1. InGaZnO$_4$ in a low-density amorphous state at 4.75 g/cm³, O atom (of a hydroxyl; neighbours Zn at 2.11 Å (which has 4 O), In at 2.24 Å (5 O), Zn at 2.25 Å (4 O); H at 0.975 Å; 0.98 Å from the defect) at interstitial H (charge +1; as a hydroxyl; nearest metals Zn at 2.4 Å, Zn at 2.4 Å, Ga at 2.7 Å, In at 2.9 Å and Zn at 3.4 Å): DFT (r2SCAN) (remark: such values missed their lab check; a learned potential made the glass) ¹⁷O quadrupole coupling C_Q (eQV_zz/h) -5.28 MHz, quadrupolar asymmetry 0.22